Calculated properties

Sr3Ga2O6 in R-3m
functional: r²SCAN
cell volume per atom: 16.2 A^3/atom

Ag2 Ge1 Hg1 Se4 in I-4
functional: r²SCAN
electronic contribution to the dielectric constant from r2SCAN: 10.94

Cs1 In3 O5 in Pnma
functional: r²SCAN, averaged at 300 K, over all directions
⟨m<sub>h</sub>*⟩: 8.99 m0

Mo1 Si2 Zr2 in P4/mbm, (310) surface plane
functional: r²SCAN
γ<sub>surf</sub>: 2.39 J/m²

Ge1 Li1 Sr2 in R3m
functional: rev-vdW-DF2
mass density: 3.07 g/cm^3
energy relative to the most stable decomposition products: 73 meV per atom
DOS(E<sub>F</sub>): 0.71 per eV per atom

Ir1 Mg1 Y4 in F-43m
functional: time-dependent r²SCAN
main peak position of the TDDFT energy-loss function: 12.8 eV

Cd1 Ge2 P4 Zn1 in I-4
functional: HSE
theoretical electronic band gap: 1.85 eV

NdSb in Fm-3m
functional: r²SCAN
r2SCAN plasma frequency: 2.17 eV
r2SCAN resistivity of a square wire of width 8 nm at 300 K: 94.1 uOhm cm
phonon-limited resistivity at 77 K from the Ziman formula (r2SCAN): 4.78 uOhm cm
Drude mean free time of electrons at 300 K from the r2SCAN functional: 38.0 fs
temperature coefficient of the phonon-limited resistivity at 300 K in r2SCAN: 0.353 % per K
r2SCAN electrical resistivity anisotropy ratio (max/min): 1.00

As4 Ga4 Hg1 Se1 in R3m, temperature: 300
functional: HSE
lattice thermal conductivity along the most conductive direction at 300 K from the Boltzmann transport equation with HSE06: 7.46 W m⁻¹ K⁻¹
direction-averaged LTC in the isotopically pure limit at 300 K (phonon BTE at the HSE06 level): 5.83 W m⁻¹ K⁻¹
proportion of heat-carrying phonon scattering due to 4-phonon interactions at 300 K (Peierls-Boltzmann equation, HSE06 hybrid functional): 17.4 %
cutoff MFP giving half of the total lattice thermal conductivity at 300 K by the BTE with the HSE06 hybrid functional: 28.6 nm
phonon thermal conductivity along a at 300 K from the BTE with HSE06 force constants: 7.46 W m⁻¹ K⁻¹
phononic thermal conductivity κ<sub>ph</sub> parallel to the crystallographic b axis at 300 K from the BTE at the HSE06 level: 7.46 W m⁻¹ K⁻¹

Pt7Cu5 in C2/m, (10-1) surface
functional: r²SCAN+rVV10
γ<sub>surf</sub>: 2.06 J/m²

As1 Cd1 Ga1 S1 in R3m
functional: HSE
remark: with a line 86% as strong at 259 cm⁻¹
strongest IR-active phonon frequency from the HSE06 hybrid functional: 314 cm-1

Hf3 N4 Zr1 in Pm-3m, spin-orbit: if heavy
functional: the Boltzmann equation for a metal (on r²SCAN's electron-phonon coupling, with PBEsol's spin-orbit correction)
phonon-limited electrical resistivity at 300 K: 15.78 uOhm cm
minimum over directions of the phonon-limited resistivity ρ at 300 K (r2SCAN, with SOC correction if any): 15.78 uOhm cm
r2SCAN electrical resistivity anisotropy ratio (max/min, including any SOC correction): 1.00
electron MFP at 300 K (r²SCAN, incl. SOC correction if any): 4.5 nm
Drude relaxation time at 300 K (r2SCAN, with any spin-orbit correction): 3.8 fs
300 K resistivity of 8-nm-wide square nanowires from r2SCAN, corrected for spin-orbit interaction where applicable: 22.0 uOhm cm

As1 Ga4 Sb3 in P-43m
functional: AMSET without the carriers' screening of phonons (r²SCAN's bands fitted to HSE06's, with spin-orbit coupling)
polar optical phonon scattering rate of electrons in the pure crystal at 900 K: 15.0 per ps
Fröhlich scattering fraction for electrons in the impurity-free crystal at 900 K: 68 %
electrical conductivity σ calculated with AMSET for 10¹⁹ cm⁻³ electron doping at 900 K: 558 S/cm

Mg4 S1 Se3 in P-43m, (111) surface plane
functional: r²SCAN+rVV10
γ<sub>surf</sub>: 0.76 J/m²

LiSrSb in Pnma
functional: G0W0@r²SCAN, with spin-orbit coupling where it matters, at 300 K
m*<sub>DOS</sub> (holes, G0W0): 0.34 m0

Co3 Fe1 Ge1 in R3m
functional: r²SCAN
mass density: 8.82 g/cm^3
energy relative to the most stable decomposition products: 79 meV per atom
E<sub>coh</sub> per atom: 4.61 eV/atom
DOS(E<sub>F</sub>): 0.54 per eV per atom

Ir1 Sb1 Sm1 in Pnma
functional: r²SCAN
hyperbolic window width ΔE: 0.00 eV
chroma C*: 4
lightness L*: 70
redness (a*): 4
b* value: -1
smallest principal value of ħω_p: 2.82 eV

Sc2TcSi2 in C2/m
functional: r²SCAN
cell volume per atom: 17.5 A^3/atom

Br4 Fe1 Mg1 in R-3m
functional: Boltzmann equation in r²SCAN+U+rVV10
mean phonon Γ/ω at 300 K (r2SCAN+U BTE): 5.53 %

Ag1 As1 Hg1 O4 in Fdd2
functional: r²SCAN
magnetic moment per atom: 0.00 Bohr magnetons per atom

Cd1 Cs2 Se4 Sn1 in I-42m
functional: r²SCAN+rVV10
shear modulus G: 13 GPa
Young's modulus of elasticity: 32 GPa

Ba1 Cu1 Sb1 in P6<sub>3</sub>/mmc
functional: r²SCAN, harmonic
single-axis r.m.s. atomic displacement √⟨u²⟩ of Sb at T = 298 K (r2SCAN meta-GGA): 0.0931 Å

K1 N1 O3 Si2 in P6<sub>3</sub>22
functional: r²SCAN
E<sub>f</sub>: -2.40 eV/atom

Mg1 N4 Nb3 in Cmmm
functional: r²SCAN
magnetic moment per atom: 0.00 Bohr magnetons per atom

In1 N2 Y1 in Pnma
functional: HSE
magnetic moment per atom: 0.00 Bohr magnetons per atom

Mg2 Te3 Zn1 in Cc
functional: HSE
E<sub>f</sub>: -0.89 eV/atom

Li3MoO4 in Pmmn
functional: r²SCAN
largest local moment: 0.44 μ_B
saturation magnetic polarisation J<sub>s</sub>: 0.00 T
magnitude of the spin polarization at the Fermi level: 0.00 %
magnetic energy difference ΔE = E<sub>other</sub> − E<sub>FM</sub> (lowest-energy other order): -23 meV per magnetic atom

Ba1 F6 Mg2 in Pnma
functional: r²SCAN
E<sub>f</sub>: -3.94 eV/atom

Ba1 Pb1 in Cmcm
functional: the bands' velocities (r²SCAN, with PBEsol's spin-orbit correction)
plasma frequency ω<sub>p</sub> (r²SCAN, with any spin-orbit correction): 1.94 eV

Mo3 Ni2 O8 in P6<sub>3</sub>mc
functional: r²SCAN+U
theoretical minimum direct energy gap: 2.28 eV

Ag2BeSnTe4 in I-42m
functional: r²SCAN
E<sub>f</sub>: -0.20 eV/atom

D022 niobium trialuminide
functional: anisotropic Eliashberg theory in r²SCAN
anisotropic Migdal–Eliashberg critical temperature T<sub>c</sub> calculated with r²SCAN: 0.0 K
observed: NbAl3 (tI8 (Al3Ti type), I4/mmm): superconducting temperature = 0.64 K